Computed values

Q: What does DFT-r2SCAN give for Ni4Zn3In (R-3m)?
A: The field gradient Vzz (In) is -1.14 ×10²¹ V/m², the field gradient's asymmetry (In) is 0.00, the quadrupole coupling size (In) is 21.4 MHz and the highest NQR line (In) is 3.56 MHz.

Q: What does r2SCAN+rVV10 give for Fr₂IF (No. 129)?
A: The field gradient Vzz (I) is -2.05 ×10²¹ V/m², the field gradient's asymmetry (I) is 0.00, the quadrupole coupling size (I) is 34.2 MHz, the highest NQR line (I) is 10.3 MHz, the field gradient Vzz (F) is -0.29 ×10²¹ V/m² and the field gradient's asymmetry (F) is 0.00.

Task: estimate the r2SCAN+rVV10 result for Ba₂TeSe₃ (No. 71).
Answer: field gradient Vzz (Ba) -1.84 ×10²¹ V/m², field gradient's asymmetry (Ba) 0.70, quadrupole coupling size (Ba) 10.5 MHz, highest NQR line (Ba) 5.67 MHz, field gradient Vzz (Te) -83.9 ×10²¹ V/m² and field gradient's asymmetry (Te) 0.50

Task: estimate the DFT-r2SCAN result for Sc₅Ni₂Sb (No. 140).
Answer: field gradient Vzz (Ni) 3.36 ×10²¹ V/m², field gradient's asymmetry (Ni) 0.67, quadrupole coupling size (Ni) 13.2 MHz, highest NQR line (Ni) 7.07 MHz, field gradient Vzz (Sb) 1.15 ×10²¹ V/m² and field gradient's asymmetry (Sb) 0.00

Task: estimate the r2SCAN+U+rVV10 result for TlAgFeCl₅ (No. 15).
Answer: field gradient Vzz (Tl) -9.79 ×10²¹ V/m², field gradient's asymmetry (Tl) 0.71, field gradient Vzz (Ag) -13.9 ×10²¹ V/m², field gradient's asymmetry (Ag) 0.06, field gradient Vzz (Fe) -1.29 ×10²¹ V/m² and field gradient's asymmetry (Fe) 0.19

Task: estimate the r2SCAN+rVV10 result for AgAuSb₄ (No. 10).
Answer: field gradient Vzz (Ag) 0.69 ×10²¹ V/m² and field gradient's asymmetry (Ag) 0.99

Q: What does DFT-r2SCAN give for ZrSn₂O₆ (No. 162)?
A: The field gradient Vzz (O) is -7.97 ×10²¹ V/m², the field gradient's asymmetry (O) is 0.10, the quadrupole coupling size (O) is 4.93 MHz and the highest NQR line (O) is 1.48 MHz.

Task: estimate the r2SCAN+rVV10 result for C2H10F7N2Ta (C2/c).
Answer: field gradient Vzz (N) 2.47 ×10²¹ V/m², field gradient's asymmetry (N) 0.13, quadrupole coupling size (N) 1.22 MHz, highest NQR line (N) 0.954 MHz, field gradient Vzz (Ta) -7.92 ×10²¹ V/m² and field gradient's asymmetry (Ta) 0.49

Task: estimate the DFT-r2SCAN result for GaSnTaO6 (P-31c).
Answer: field gradient Vzz (Ga) 0.85 ×10²¹ V/m², field gradient's asymmetry (Ga) 0.00, quadrupole coupling size (Ga) 3.51 MHz, highest NQR line (Ga) 1.75 MHz, field gradient Vzz (Sn) -0.44 ×10²¹ V/m² and field gradient's asymmetry (Sn) 0.00

Q: What does r2SCAN+rVV10 give for GeI₃Br₄ (No. 38)?
A: The field gradient Vzz (Ge) is -0.54 ×10²¹ V/m², the field gradient's asymmetry (Ge) is 0.78, the quadrupole coupling size (Ge) is 2.57 MHz and the highest NQR line (Ge) is 0.407 MHz.

Task: estimate the r2SCAN+rVV10 result for K₂Li₂TiSe₄ (No. 121).
Answer: field gradient Vzz (Se) 2.17 ×10²¹ V/m² and field gradient's asymmetry (Se) 0.32

Q: What does DFT-r2SCAN give for La₂MnNi₃As₄ (No. 115)?
A: The field gradient Vzz (La) is -0.58 ×10²¹ V/m², the field gradient's asymmetry (La) is 0.13, the quadrupole coupling size (La) is 2.90 MHz, the highest NQR line (La) is 0.619 MHz, the field gradient Vzz (Mn) is 0.34 ×10²¹ V/m² and the field gradient's asymmetry (Mn) is 0.00.

Q: What does DFT-r2SCAN give for EuRh3B2 (P6/mmm)?
A: The field gradient Vzz (B) is 0.15 ×10²¹ V/m², the field gradient's asymmetry (B) is 0.00, the quadrupole coupling size (B) is 0.146 MHz and the highest NQR line (B) is 0.073 MHz.

Task: estimate the DFT-r2SCAN result for Cs₂SnTe₃O₁₂ (No. 166).
Answer: field gradient Vzz (Te) -17.4 ×10²¹ V/m² and field gradient's asymmetry (Te) 0.29

Task: estimate the DFT-r2SCAN result for HfZrNi (No. 69).
Answer: field gradient Vzz (Hf) -11.6 ×10²¹ V/m², field gradient's asymmetry (Hf) 0.08, quadrupole coupling size (Hf) 948 MHz, highest NQR line (Hf) 203 MHz, field gradient Vzz (Zr) -10.6 ×10²¹ V/m² and field gradient's asymmetry (Zr) 0.80

Q: What does DFT-r2SCAN give for K2Ca2Si2O7 (P-31m)?
A: The field gradient Vzz (K) is -3.51 ×10²¹ V/m², the field gradient's asymmetry (K) is 0.00, the quadrupole coupling size (K) is 5.12 MHz, the highest NQR line (K) is 2.56 MHz, the field gradient Vzz (Ca) is -0.78 ×10²¹ V/m² and the field gradient's asymmetry (Ca) is 0.00.

Task: estimate the DFT-r2SCAN result for ScHfNi2Sb2 (I-42d).
Answer: field gradient Vzz (Sc) 0.09 ×10²¹ V/m², field gradient's asymmetry (Sc) 0.00, quadrupole coupling size (Sc) 0.452 MHz, highest NQR line (Sc) 0.097 MHz, field gradient Vzz (Hf) -0.42 ×10²¹ V/m² and field gradient's asymmetry (Hf) 0.00

Task: estimate the r2SCAN+rVV10 result for RbLiSnSe2 (C2/m).
Answer: field gradient Vzz (Rb) -2.07 ×10²¹ V/m², field gradient's asymmetry (Rb) 0.77, quadrupole coupling size (Rb) 6.68 MHz, highest NQR line (Rb) 3.66 MHz, field gradient Vzz (Li) 0.039 ×10²¹ V/m² and field gradient's asymmetry (Li) 0.29

Q: What does r2SCAN+rVV10 give for Ag4HfTe4 (I-42m)?
A: The field gradient Vzz (Hf) is 0.76 ×10²¹ V/m², the field gradient's asymmetry (Hf) is 0.00, the quadrupole coupling size (Hf) is 61.6 MHz, the highest NQR line (Hf) is 13.2 MHz, the field gradient Vzz (Te) is -3.84 ×10²¹ V/m² and the field gradient's asymmetry (Te) is 0.56.

Q: What does DFT-r2SCAN give for RuIn₂ (No. 123)?
A: The field gradient Vzz (Ru) is -5.21 ×10²¹ V/m², the field gradient's asymmetry (Ru) is 0.00, the quadrupole coupling size (Ru) is 58.0 MHz, the highest NQR line (Ru) is 17.4 MHz, the field gradient Vzz (In) is 28.4 ×10²¹ V/m² and the field gradient's asymmetry (In) is 0.57.

Task: estimate the DFT-r2SCAN result for RhPtBi₂ (No. 6).
Answer: field gradient Vzz (Rh) 3.44 ×10²¹ V/m² and field gradient's asymmetry (Rh) 0.86

Task: estimate the r2SCAN+rVV10 result for Fr₃GeS₃ (No. 12).
Answer: field gradient Vzz (Ge) -2.89 ×10²¹ V/m², field gradient's asymmetry (Ge) 0.07, quadrupole coupling size (Ge) 13.7 MHz and highest NQR line (Ge) 2.28 MHz

Task: estimate the r2SCAN+rVV10 result for Sr₄Pb₃SnTe₈ (No. 166).
Answer: field gradient Vzz (Pb) 2.25 ×10²¹ V/m², field gradient's asymmetry (Pb) 0.12, field gradient Vzz (Sn) 1.04 ×10²¹ V/m² and field gradient's asymmetry (Sn) 0.00

Task: estimate the r2SCAN+rVV10 result for RbPaCl6 (R-3m).
Answer: field gradient Vzz (Cl) 3.92 ×10²¹ V/m², field gradient's asymmetry (Cl) 0.57, quadrupole coupling size (Cl) 7.75 MHz and highest NQR line (Cl) 4.08 MHz